rhombohedral Be6NiZn (R-3m) | HSE12 | calculated energy band gap: 0.0 eV
monoclinic Zr8N3O2 (C2/m) | HSE | calculated energy band gap: 0.0 eV
tetragonal MnFe3Ni2(110) slab (P4mm), 8.0 Å thick film | r²SCAN | calculated energy band gap: 0.0 eV
rhombohedral Cu2MoCl6 (R3), free-standing 2D crystal, 1-layer slab | HSE06+D3(BJ) (remark: doubtful) | calculated energy band gap: 0.8 eV
rhombohedral ScInTe2 (R-3m) | r²SCAN | calculated energy band gap: 0.0 eV
orthorhombic ordered Sc2CS0.5Te0.25Se0.25 (Imm2) | HSE | calculated energy band gap: 0.0 eV
monoclinic Hf4Ni3Au (Pm) | HSE | calculated energy band gap: 0.0 eV
In2Te, film with its surfaces parallel to the (100) planes, approx. thickness 9 Å, Au instead of the outermost In | SOGGA | calculated energy band gap: 0.0 eV